Computed values

* La3YO6 [R-3, #148]: SCAN crystallographic density Dx 5.76 g cm⁻³